Computed values

[rev-vdW-DF2] MgV2S4 (C2/m, no. 12), in the MgV2Se4 lattice: net magnetic moment μ = 0.56 μB/atom
[AM05] MnCaSe2 (R-3m, no. 166) (remark: not the ground state): net magnetic moment μ = 1.25 μB/atom
[r2SCAN] MnCuF6 (R-3, no. 148), in the MnAgF6 lattice: net magnetic moment μ = 0.50 μB/atom
[r2SCAN] CuAl2-type FeGe2, +1.6% (110) biaxial strain: net magnetic moment μ = 0.60 μB/atom
[r2SCAN] VFe3 (Pm-3m, no. 221), uniaxially strained by +1% along [111], zero transverse strain (remark: doubtful): net magnetic moment μ = 1.19 μB/atom
[r2SCAN+rVV10] Fe2Co (P-3m1, no. 164), +3% biaxial (0001) strain at constant perpendicular cell length: net magnetic moment μ = 2.46 μB/atom
[PBEsol] CoB2O4 (C2/c, no. 15) (remark: not the ground state): net magnetic moment μ = 0.43 μB/atom
[r2SCAN+rVV10] Rb2CrH5 (P4/mmm) (remark: not the ground state): net magnetic moment μ = 0.38 μB/atom
[r2SCAN] CuCrO2 (Cmcm, no. 63), under uniaxial strain of -1.5% in the [100] direction: net magnetic moment μ = 0.00 μB/atom
[r2SCAN+SOC] ScCo2Hf (Fm-3m, no. 225): net magnetic moment μ = 0.29 μB/atom
[PBEsol] Ba2CrO4 (I4/mmm, no. 139), in the Ba2MoO4 lattice: net magnetic moment μ = 0.29 μB/atom
[optB86b-vdW] FePtNi10 (C2/m, no. 12): net magnetic moment μ = 0.77 μB/atom
[vdW-DF2] Ir4Co (R-3m, no. 166): net magnetic moment μ = 0.34 μB/atom
[PBEsol] Cr5Mn (Cmmm): net magnetic moment μ = 0.03 μB/atom
[MVS] CrSnO2 (P63/mmc, no. 194): net magnetic moment μ = 0.74 μB/atom
[LDA] CdI2-type VTe2, -3% (0001) biaxial strain: net magnetic moment μ = 0.12 μB/atom
[rev-vdW-DF2+U] CaNi4O8 (R-3m): net magnetic moment μ = 0.15 μB/atom
[HSE06] Cu3Au-type MnNi3, under uniaxial strain of +2% in the [110] direction: net magnetic moment μ = 1.47 μB/atom; vs measured: unstrained MnNi3 (Cu3Au type, Pm-3m): saturation moment per atom 1.1 μB (0 K, ordered)
[LDA] FeRhSi2 (P4/mmm, no. 123), in the FeCoSi2 lattice: net magnetic moment μ = 0.17 μB/atom
[PBEsol+SOC] CdCuO2 (I-42d, no. 122): net magnetic moment μ = 0.23 μB/atom
[r2SCAN] TaTi2N3 (P63mc, no. 186), in the TaW2N3 lattice: net magnetic moment μ = 0.18 μB/atom
[r2SCAN+rVV10] Li2ReBr6 (R-3, no. 148) (remark: not the ground state): net magnetic moment μ = 0.33 μB/atom
[optB86b-vdW+U] RbCrTe2 (R3m): net magnetic moment μ = 0.75 μB/atom
[PBEsol] NbVF6 (I4/mmm, no. 139), under uniaxial strain of +1% in the [110] direction: net magnetic moment μ = 0.00 μB/atom
[r2SCAN+SOC] CuSiSO2 (Pmc21): net magnetic moment μ = 0.08 μB/atom
[WC+SOC] hcp Ni (P63/mmc, no. 194): net magnetic moment μ = 0.61 μB/atom; vs measured: Ni (fcc, Fm-3m): saturation moment per atom 0.606 μB (0 K)
[HISS] AcCuF6 (C2/m, no. 12): net magnetic moment μ = 0.00 μB/atom
[PBEsol] Na2VI3F (Immm): net magnetic moment μ = 0.43 μB/atom
[PBEsol] CeCo2P2 (I4/mmm, no. 139): net magnetic moment μ = 0.24 μB/atom
[PBEsol+SOC] MoFeCoSi (F-43m, no. 216): net magnetic moment μ = 0.66 μB/atom
[SOGGA] L12 Ni3Co, +2.4% biaxial (001) strain at constant perpendicular cell length: net magnetic moment μ = 0.91 μB/atom; vs measured: unstrained Co0.25Ni0.75 (alloy, fcc, Fm-3m): saturation moment per atom 0.876 μB (298 K)
[AM05] Mn3AgN (P-4m2, no. 115): net magnetic moment μ = 0.00 μB/atom